WMoCr (P4/nmm), (100) surface, 4.6 Å film by mBEEF (remark: doubtful) → density of states within about 0.2 eV of the Fermi energy 0.988 states/eV per atom
CrAlSe3 (P2_1/m, no. 11) by revTPSS → total magnetic moment per atom 0.6 μB per atom
Pt4Al3In3 (Cm) by rSCAN → density of states within about 0.4 eV of the Fermi energy 0.190 states/eV per atom
Ba2CoB2O6 (C2/m), (100) surface, 12.5 Å film by r2SCAN meta-GGA (remark: not the ground state) → E_surf 0.7 J/m^2
PuOF (P4/nmm), (100) surface, 3.9 Å film by r2SCAN meta-GGA → ionization energy 2.5 eV
YCuIn (P-62m, no. 189), (10-10) surface plane, film thickness 19.3 Å by SG4 (remark: doubtful: it includes the strain energy of another functional's geometry) → E_surf 1.5 J/m^2
digallium pentatelluride (Ga2Te5) (I4/m, no. 87) by r2SCAN meta-GGA → cell volume per atom 33 Å^3/atom
Sc5Ni (P-1, no. 2) by r2SCAN meta-GGA → density of states within about 0.4 eV of the Fermi energy 1.241 states/eV per atom